crystal & functional & R(B-H_LG) in the reactant, LG = leaving group [Å] & total Wiberg-Mayer bond order to the leaving ligand & relaxed force constant of the bond that breaks [N/m] & QTAIM charge of the leaving ligand in the reactant [e] & D$_{e}$ (frozen fragment geometries) [kJ mol⁻¹] \\
\hline
gas-phase reaction BHMe2 → BMe2 + H & PBE0-D3(BJ) & 1.204 & 0.96 & 354 & -0.64 & 440 \\
the gas-phase reaction BH(NMe2)2 → B(NMe2)2 + H & PBE0-D3(BJ) & 1.202 & 0.95 & 356 & -0.64 & 449 \\